First-principles data

Within HISS, an O vacancy with added 2 H near the interface of SiO2 on the polar faces of 4H-SiC (2.6 Å into the amorphous SiO2 from interface 1, the Si face, (0001), of 4H-SiC against SiO2) (remark: one site in one model; a metastable level in HSE06; includes a wider rearrangement of the stack; its rebonding leaves an atom further out short of a bond; the same calculation in HSE06 missed its lab check) is found to have a (+2/+1) charge transition level above the VBM of 4H-SiC of 1.42 eV and a (+1/0) charge transition level above the VBM of 4H-SiC of 1.11 eV.